Within HSE06, an O vacancy with added NH near the interface of amorphous HfO2 on amorphous SiO2 (1.2 Å into the amorphous HfO2 from interface 1) (remark: one site in one model; its depth differs with its charge; not checked against measurements) is found to have a binding energy (positive if bound) relative to a free NH radical, charge +1 before and after of 4.17 eV.